Computed values

Y₄PS₃ (#65) / DFT (r2SCAN) / minimum yttrium–phosphorus bond distance d_min 2.73 Å / minimum yttrium–sulfur bond distance d_min 2.79 Å
Na3PbCe2S6 (C2/m) / DFT (r2SCAN) / minimum cerium–sulfur bond distance d_min 2.79 Å / minimum sodium–sulfur bond distance d_min 2.86 Å / minimum lead–sulfur bond distance d_min 2.96 Å
NpLi₂NaO₄ (#8) / DFT (r2SCAN) / minimum neptunium–oxygen bond distance d_min 1.95 Å / minimum lithium–oxygen bond distance d_min 2.09 Å / minimum sodium–oxygen bond distance d_min 2.27 Å
CoH₂Br₂ (#12) / r2SCAN+U+rVV10 / smallest hydrogen–hydrogen separation d_min 0.74 Å / minimum cobalt–bromine bond distance d_min 2.60 Å
BaPd2Sb2 (P21/m) / r2SCAN+rVV10 / minimum palladium–antimony bond distance d_min 2.68 Å / minimum barium–palladium bond distance d_min 3.40 Å
MoK₂F₅ (#15) / r2SCAN+U / minimum molybdenum–fluorine bond distance d_min 2.05 Å / minimum potassium–fluorine bond distance d_min 2.58 Å
AlIn₃La₃ (#12) / DFT (r2SCAN) / minimum indium–aluminum bond distance d_min 2.80 Å / smallest indium–indium separation d_min 2.92 Å / minimum lanthanum–indium bond distance d_min 3.35 Å
ZnPd₈V₂ (#12) / DFT (r2SCAN) / minimum vanadium–palladium bond distance d_min 2.64 Å / minimum palladium–zinc bond distance d_min 2.66 Å
IrRh₂CoLa₆ (#146) / DFT (r2SCAN) / minimum lanthanum–cobalt bond distance d_min 2.79 Å / minimum lanthanum–rhodium bond distance d_min 2.86 Å / minimum lanthanum–iridium bond distance d_min 2.90 Å
TiZrSe₃ (#12) / DFT (r2SCAN) / minimum titanium–selenium bond distance d_min 2.61 Å / minimum zirconium–selenium bond distance d_min 2.67 Å
SrAgGa2 (Cmcm) / DFT (r2SCAN) / smallest gallium–gallium separation d_min 2.57 Å / minimum silver–gallium bond distance d_min 2.83 Å / minimum strontium–silver bond distance d_min 3.19 Å
Al₄Pd₂Zr₃ (#12) / DFT (r2SCAN) / minimum palladium–aluminum bond distance d_min 2.51 Å / minimum zirconium–palladium bond distance d_min 2.84 Å / minimum zirconium–aluminum bond distance d_min 2.89 Å
VNiK₂S₄ (#70) / r2SCAN+rVV10 / minimum vanadium–sulfur bond distance d_min 2.17 Å / minimum nickel–sulfur bond distance d_min 2.22 Å / minimum potassium–sulfur bond distance d_min 3.28 Å
Ir₅Ti₄Mg (#123) / DFT (r2SCAN) / minimum titanium–iridium bond distance d_min 2.58 Å / minimum magnesium–iridium bond distance d_min 2.76 Å
La6Ag2C (P21/c) / DFT (r2SCAN) / minimum lanthanum–carbon bond distance d_min 2.59 Å / minimum lanthanum–silver bond distance d_min 3.10 Å
Al₂GaPdLa (#44) / DFT (r2SCAN) / minimum palladium–aluminum bond distance d_min 2.47 Å / minimum palladium–gallium bond distance d_min 2.54 Å / minimum lanthanum–aluminum bond distance d_min 3.25 Å